{"compound": "Mn5Co", "space_group": "C2/m", "method": "r2SCAN", "formation enthalpy [eV per atom]": -0.09}
{"compound": "MgZnW2N4", "space_group": "P-3m1", "method": "r2SCAN", "formation enthalpy [eV per atom]": -0.70}
{"compound": "FeNpO4", "space_group": "P2_1/c", "method": "r2SCAN+U", "formation enthalpy [eV per atom]": -2.61}
{"compound": "C10H4Fe2O7S", "space_group": "P-1", "method": "r2SCAN+rVV10", "formation enthalpy [eV per atom]": -0.49}
{"compound": "LaRh2PdGa4", "space_group": "R-3m", "method": "r2SCAN", "formation enthalpy [eV per atom]": -0.73}
{"compound": "ZrTi2Rh4As4", "space_group": "Pm", "method": "r2SCAN", "formation enthalpy [eV per atom]": -0.86}
{"compound": "V2CrPtN", "space_group": "P4/mmm", "method": "r2SCAN", "formation enthalpy [eV per atom]": -0.79}
{"compound": "AgGa2O2(PO4)", "space_group": "C2/c", "method": "r2SCAN", "formation enthalpy [eV per atom]": -1.88}
{"compound": "MnPdPt2", "space_group": "P4/mmm", "method": "r2SCAN", "formation enthalpy [eV per atom]": -0.47}
{"compound": "Rh2Pd2SbAs", "space_group": "P4mm", "method": "r2SCAN", "formation enthalpy [eV per atom]": -0.47}
{"compound": "YMn4Se8", "space_group": "R-3m", "method": "r2SCAN", "formation enthalpy [eV per atom]": -0.97}
{"compound": "NaBrF2", "space_group": "P6_3/mmc", "method": "r2SCAN", "formation enthalpy [eV per atom]": -1.78}
{"compound": "Y8P4S3", "space_group": "C2/m", "method": "r2SCAN", "formation enthalpy [eV per atom]": -1.96}
{"compound": "Na4NpSe5", "space_group": "I4/m", "method": "r2SCAN+rVV10", "formation enthalpy [eV per atom]": -1.23}
{"compound": "Sc6RhSb2", "space_group": "P-62m", "method": "r2SCAN", "formation enthalpy [eV per atom]": -0.83}
{"compound": "Th2RhB10", "space_group": "Pbam", "method": "r2SCAN", "formation enthalpy [eV per atom]": -0.66}
{"compound": "Sc4Rh3Al", "space_group": "P4/mmm", "method": "r2SCAN", "formation enthalpy [eV per atom]": -0.88}
{"compound": "Pd5Pt4Ga4", "space_group": "I4/m", "method": "r2SCAN", "formation enthalpy [eV per atom]": -0.56}
{"compound": "Cs2Ba2NpO6", "space_group": "C2/m", "method": "r2SCAN+U", "formation enthalpy [eV per atom]": -2.73}
{"compound": "Mg2Rh5B4", "space_group": "Fmmm", "method": "r2SCAN", "formation enthalpy [eV per atom]": -0.46}
{"compound": "VCr3Pt12", "space_group": "P4/mmm", "method": "r2SCAN", "formation enthalpy [eV per atom]": -0.39}
{"compound": "Hf3Cu4Ge2", "space_group": "P-62m", "method": "r2SCAN", "formation enthalpy [eV per atom]": -0.47}
{"compound": "La5IrIn", "space_group": "P4/mmm", "method": "r2SCAN", "formation enthalpy [eV per atom]": -0.47}
{"compound": "Au4GaSnSb2", "space_group": "I4/mmm", "method": "r2SCAN", "formation enthalpy [eV per atom]": -0.05}